DFT results

Calculations on CuNi₅Rh₄ (C2/m, No. 12) with r²SCAN yield an atomic volume of 12.2 Å3/atom.